Calculated properties

We ran PBE on tetragonal LiLaGa6 (P4/mmm) and found that its density of states within about 0.4 eV of the Fermi energy is 0.394 states/eV per atom.
When orthorhombic ordered NbAs0.5P0.5(100) surface (Imm2) (5.1 Å thick film) is calculated with WC, the density of states within about 0.2 eV of the Fermi energy is 0.805 states/eV per atom.
We ran PBE0@PBE on a neutral oxygen self-interstitial (O_i) in orthorhombic HfSiO4 (Cmmm) (supercell of 24 atoms) and found that its calculated maximum bandgap in the neighbourhood of the Fermi energy is 4.659 eV and its calculated gap between the highest occupied and lowest unoccupied levels is 4.659 eV. As measured, undoped HfSiO4 (amorphous) has a band gap of 6.0 eV.
When tetragonal YScAs2 (P4/mmm) is calculated with PBE+SOC, the density of states within about 0.2 eV of the Fermi energy is 0.116 states/eV per atom.